First-principles data

formula  system  theory  remark  ¹¹⁵In isotropic hyperfine coupling constant [MHz]  smallest-magnitude principal value of the ¹¹⁵In hyperfine tensor [MHz]  principal hyperfine parameter Aii of ¹¹⁵In (second largest in magnitude) [MHz]  largest-magnitude eigenvalue of the In-115 hyperfine matrix [MHz]
amorphous InGaZnO4  In atom (neighbours O at 2.11, 2.11, 2.12 and 2.17 Å; nearest metal Zn at 3.06 Å; 2.14 Å from the defect) at an O vacancy (charge +1; the missing O was bonded to 2 In, 1 Ga and 1 Zn; nearest metals In at 2.1 Å, In at 2.2 Å, Ga at 2.4 Å, Zn at 2.5 Å and In at 3.2 Å)  DFT (r2SCAN)  not checked against measurements; a learned potential made the glass; this method's Ga and In couplings were 30 to 70% too small in two measured radicals; the isotropic part lacks core polarization; this form is never the stable one in HSE06  1323  1275  1280  1416